DFT-PBEsol gives GaSiO<sub>3</sub> [P2<sub>1</sub>, No. 4] a density of 3.23 g/cm³ and an energy above competing phases of 83 meV/atom. DFT (r2SCAN) predicts that Zr<sub>4</sub>HfC<sub>4</sub> [I4/m, No. 87] has a density of 7.54 g/cm³, an energy above competing phases of 37 meV/atom, a cohesive energy of 7.56 eV/atom and a states at Fermi level of 0.24 per eV per atom.